Simulation summary

When an In atom (neighbours O at 2.08, 2.09, 2.10, 2.20 and 2.27 Å; nearest metal Zn at 3.04 Å; 4.8 Å from the defect) at an O vacancy holding one H (charge 0; as H on metal; the missing O was bonded to 2 In and 1 Ga; nearest metals Ga at 1.8 Å, In at 2.3 Å, Zn at 2.9 Å, In at 3.0 Å and Ga at 3.1 Å) in underdense amorphous InGaZnO4 of density 4.75 g/cm³ is calculated with HSE06 on r2SCAN geometries (remark: a learned potential made the glass; this form is never the stable one in HSE06), the net s spin on the atom (in its PAW sphere) is 0.007 electrons, the net p spin on the atom (in its PAW sphere) is 0.003 electrons and the net d spin on the atom (in its PAW sphere) is 0.000 electrons.